Simulation summary

compound & symmetry & functional & result \\
\hline
Rb2ThCl4F2 & No. 12 & r2SCAN+rVV10 & n-type DOS effective mass 9.5 m_e; 300 K effective density of conduction-band states N_C 7.4e+20 cm⁻³; splitting between the lowest and second-lowest conduction bands 0.01 eV; effective hole mass 2.5 m_e; valence-band density-of-states effective mass 3.6 m_e; valence-band effective DOS at 300 K 1.7e+20 cm⁻³ \\
K3MnPu2Se6 & C2/m & r2SCAN+rVV10 & ΔH_f -1.56 eV/atom \\
La2HfO5 & No. 62 & r2SCAN shifted to the HSE06 gap & a-axis refractive index at 589 nm 1.98; RI at 589 nm (along b) 1.98; refractive index along the c axis at 589 nm 1.97 \\
IrGaGe & F-43m & DFT (r2SCAN) & plasma frequency 7.11 eV; √⟨v_F²⟩ 7.66 ×10⁵ m/s; product of resistivity and mean free path 7.86 ×10⁻¹⁶ Ω m² \\
Ag4BiF7 & No. 12 & hybrid DFT (HSE06) & calculated minimum direct band gap 3.14 eV; calculated band gap with SOC 2.50 eV; calculated direct band gap with SOC 3.08 eV \\
AgFe2Mo3O12 & No. 2 & r2SCAN+U shifted to the HSE06 gap & calculated excess of the optical onset over the energy gap 0.04 eV; direct absorption onset at α = 10 μm⁻¹ 3.99 eV; α_dir(589 nm) 0.53 per μm; theoretical maximum power conversion efficiency of a 0.5 μm thick solar cell from direct absorption 15.6 % \\
Zr4SnSbN2 & No. 187 & DFT (r2SCAN) & cell volume per atom 17.4 Å³ per atom \\
CaFeV(P2O7)2 & No. 1 & hybrid DFT (HSE06) & largest magnitude of the magnetisation integrated over one Fe-centred atomic sphere 4.09 μB; largest magnitude of the magnetisation integrated over one V-centred atomic sphere 1.51 μB \\
pyrochlore calcium pyrotantalate & - & DFT (r2SCAN) & n-type DOS effective mass 1.3 m_e; 300 K effective density of conduction-band states N_C 3.5e+19 cm⁻³; splitting between the lowest and second-lowest conduction bands 0.00 eV; effective hole mass 2.8 m_e; valence-band density-of-states effective mass 5.2 m_e; valence-band effective DOS at 300 K 3e+20 cm⁻³ \\
ScNb4Ru5 & P4/mmm & DFT (r2SCAN) & ΔH_f -0.36 eV/atom \\
La4As3O4 & Amm2 & DFT (r2SCAN) & La 5d partial density of states at the Fermi level per eV per La atom 0.034; La 4f partial density of states at the Fermi level per eV per La atom 0.010; As 4s partial density of states at the Fermi level per eV per As atom 0.002; As 4p partial density of states at the Fermi level per eV per As atom 0.19; O 2p partial density of states at the Fermi level per eV per O atom 0.007 \\
Na2PdCl6 (sodium hexachloropalladate(IV)) & No. 148 & r2SCAN+rVV10 & m_e* 2.10 m_e \\